Calculated properties

Formula  Symmetry  Functional  Remark  Result  experiment
zirconium dichloride  C2/m, #12  r2SCAN+D4  -  maximum local magnetic moment 0.36 Bohr magnetons; magnetisation μ0M 0.00 T; magnitude of the spin polarisation of the Fermi-level density of states 0.0 %; ferromagnetic stabilization energy relative to the lowest competing magnetic order -20 meV per magnetic atom  -
Ce2NTe  R-3m, #166  r²SCAN  -  maximum local magnetic moment 0.87 Bohr magnetons; magnetisation μ0M 0.00 T; magnitude of the spin polarisation of the Fermi-level density of states 0.0 %; ferromagnetic stabilization energy relative to the lowest competing magnetic order -15 meV per magnetic atom  -
Ba3MnO4  P2_1, #4  r2SCAN+rVV10  -  maximum local magnetic moment 3.78 Bohr magnetons; magnetisation μ0M 0.00 T; ferromagnetic stabilization energy relative to the lowest competing magnetic order -3.2 meV per magnetic atom  -
NaBiV2O6  I4mm  r2SCAN+U  -  maximum local magnetic moment 0.71 Bohr magnetons; magnetisation μ0M 0.00 T; ferromagnetic stabilization energy relative to the lowest competing magnetic order -10 meV per magnetic atom  -
LaNiO3  R-3c, #167  r2SCAN+U  -  maximum local magnetic moment 1.19 Bohr magnetons; magnetisation μ0M 0.20 T; magnitude of the spin polarisation of the Fermi-level density of states 100 %  -
Co2TaSi  Fm-3m  r²SCAN  -  maximum local magnetic moment 1.41 Bohr magnetons; magnetisation μ0M 0.68 T; magnitude of the spin polarisation of the Fermi-level density of states 65 %; ferromagnetic stabilization energy relative to the lowest competing magnetic order 7 meV per magnetic atom  -
MnCuAuAl  F-43m, #216  r²SCAN  -  maximum local magnetic moment 3.95 Bohr magnetons; magnetisation μ0M 0.80 T; magnitude of the spin polarisation of the Fermi-level density of states 23 %; ferromagnetic stabilization energy relative to the lowest competing magnetic order 63 meV per magnetic atom  -
Gd3AuO4F2  P-1  r²SCAN  -  maximum local magnetic moment 6.86 Bohr magnetons; magnetisation μ0M 0.00 T; ferromagnetic stabilization energy relative to the lowest competing magnetic order -2.6 meV per magnetic atom  -
Bi2CoMnO6  P2_1/c, #14  r2SCAN+U  -  maximum local magnetic moment 2.76 Bohr magnetons; magnetisation μ0M 0.59 T; ferromagnetic stabilization energy relative to the lowest competing magnetic order 17 meV per magnetic atom  -
Ba2MnNbO6  I4/mmm  r2SCAN+U  -  maximum local magnetic moment 3.33 Bohr magnetons; magnetisation μ0M 0.00 T; ferromagnetic stabilization energy relative to the lowest competing magnetic order -9 meV per magnetic atom  -
Th3PaO8  P4/mmm, #123  r²SCAN  the magnetic order is undecided  maximum local magnetic moment 0.76 Bohr magnetons; magnetisation μ0M 0.07 T; magnitude of the spin polarisation of the Fermi-level density of states 100 %; ferromagnetic stabilization energy relative to the lowest competing magnetic order 0.0 meV per magnetic atom  -
LiRhV2O6  Pnnm, #58  r²SCAN  -  maximum local magnetic moment 0.81 Bohr magnetons; magnetisation μ0M 0.25 T; magnitude of the spin polarisation of the Fermi-level density of states 100 %; ferromagnetic stabilization energy relative to the lowest competing magnetic order 33 meV per magnetic atom  -
CrFeNi2  I4/mmm, #139  r²SCAN  -  maximum local magnetic moment 3.01 Bohr magnetons; magnetisation μ0M 0.00 T; magnitude of the spin polarisation of the Fermi-level density of states 0.0 %; ferromagnetic stabilization energy relative to the lowest competing magnetic order -226.1 meV per magnetic atom  -
CoVReO7  Cmc2_1, #36  r2SCAN+U  the magnetic order is undecided  maximum local magnetic moment 2.55 Bohr magnetons; magnetisation μ0M 0.19 T; ferromagnetic stabilization energy relative to the lowest competing magnetic order 0.0 meV per magnetic atom  -
MnRh3C  Pm-3m  r²SCAN  -  maximum local magnetic moment 4.35 Bohr magnetons; magnetisation μ0M 1.00 T; magnitude of the spin polarisation of the Fermi-level density of states 0.0 %; ferromagnetic stabilization energy relative to the lowest competing magnetic order 46 meV per magnetic atom  -
LiFeSiO4  I-4, #82  r2SCAN+rVV10  -  maximum local magnetic moment 3.74 Bohr magnetons; magnetisation μ0M 0.00 T; ferromagnetic stabilization energy relative to the lowest competing magnetic order -3 meV per magnetic atom  -
Li2Cr3VO8  P4_332, #212  r2SCAN+U  -  maximum local magnetic moment 2.38 Bohr magnetons; magnetisation μ0M 0.00 T; ferromagnetic stabilization energy relative to the lowest competing magnetic order -17.6 meV per magnetic atom  -
chromium(III) fluoride  R-3c, #167  r2SCAN+U+rVV10  -  maximum local magnetic moment 2.39 Bohr magnetons; magnetisation μ0M 0.00 T; ferromagnetic stabilization energy relative to the lowest competing magnetic order -4 meV per magnetic atom  ordered moment = 3 μB (rhombohedral VF3 type, for Cr, neutron diffraction)
Mn2FeGe  Cmcm  r²SCAN  -  maximum local magnetic moment 3.18 Bohr magnetons; magnetisation μ0M 1.92 T; magnitude of the spin polarisation of the Fermi-level density of states 14 %; ferromagnetic stabilization energy relative to the lowest competing magnetic order 18 meV per magnetic atom  -
europium(II) phosphate  P-3m1, #164  r²SCAN  -  maximum local magnetic moment 6.83 Bohr magnetons; magnetisation μ0M 1.39 T; ferromagnetic stabilization energy relative to the lowest competing magnetic order 3 meV per magnetic atom  -
Mn3Rh  Pmma, #51  r²SCAN  -  maximum local magnetic moment 3.80 Bohr magnetons; magnetisation μ0M 0.00 T; magnitude of the spin polarisation of the Fermi-level density of states 0.0 %; ferromagnetic stabilization energy relative to the lowest competing magnetic order -265 meV per magnetic atom  Mn3Rh (Pm-3m): ordered moment = 3.5 μB (for Mn, triangular structure, neutron diffraction)
Ac2NiTcO6  P2_1, #4  r2SCAN+U  -  maximum local magnetic moment 1.67 Bohr magnetons; magnetisation μ0M 0.00 T; ferromagnetic stabilization energy relative to the lowest competing magnetic order -77 meV per magnetic atom  -
MnTeO4  I-4, #82  r2SCAN+U  -  maximum local magnetic moment 4.06 Bohr magnetons; magnetisation μ0M 0.00 T; ferromagnetic stabilization energy relative to the lowest competing magnetic order -6.1 meV per magnetic atom  -
CsMnCl4  R-3, #148  r2SCAN+U  -  maximum local magnetic moment 3.77 Bohr magnetons; magnetisation μ0M 0.26 T; ferromagnetic stabilization energy relative to the lowest competing magnetic order 19 meV per magnetic atom  -
FeCl4  P2/m  r2SCAN+rVV10  -  maximum local magnetic moment 3.25 Bohr magnetons; magnetisation μ0M 0.00 T; ferromagnetic stabilization energy relative to the lowest competing magnetic order -4 meV per magnetic atom  -
potassium tetrafluoromanganate(III)  R-3, #148  GGA-PBE  -  maximum local magnetic moment 3.11 Bohr magnetons; magnetisation μ0M 0.47 T; ferromagnetic stabilization energy relative to the lowest competing magnetic order 11.4 meV per magnetic atom  KMnF4 (P21/c): ordered moment = 3.06 μB (for Mn, low temperature, neutron diffraction)
Mn2OsO3(OH)3  P6_3cm, #185  r2SCAN+rVV10  the magnetic order is undecided  maximum local magnetic moment 3.98 Bohr magnetons; magnetisation μ0M 0.69 T; magnitude of the spin polarisation of the Fermi-level density of states 100 %; ferromagnetic stabilization energy relative to the lowest competing magnetic order 0.0 meV per magnetic atom  -
CrMoO4  Pm, #6  r2SCAN+U  the magnetic order is undecided  maximum local magnetic moment 2.43 Bohr magnetons; magnetisation μ0M 0.69 T; ferromagnetic stabilization energy relative to the lowest competing magnetic order 1 meV per magnetic atom  -
L21 Ni2FeAl  -  GGA-PBEsol  -  maximum local magnetic moment 2.68 Bohr magnetons; magnetisation μ0M 0.82 T; magnitude of the spin polarisation of the Fermi-level density of states 56 %; ferromagnetic stabilization energy relative to the lowest competing magnetic order 46 meV per magnetic atom  -
TaNi3  Pm-3m, #221  r²SCAN  -  maximum local magnetic moment 0.16 Bohr magnetons; magnetisation μ0M 0.19 T; magnitude of the spin polarisation of the Fermi-level density of states 65 %; ferromagnetic stabilization energy relative to the lowest competing magnetic order 2 meV per magnetic atom  -
U2PtC2  I4/mmm, #139  r2SCAN+rVV10  -  maximum local magnetic moment 1.28 Bohr magnetons; magnetisation μ0M 0.47 T; magnitude of the spin polarisation of the Fermi-level density of states 30 %; ferromagnetic stabilization energy relative to the lowest competing magnetic order 33 meV per magnetic atom  -
KCo2Sb2  I4/mmm, #139  r²SCAN  -  maximum local magnetic moment 1.78 Bohr magnetons; magnetisation μ0M 0.38 T  -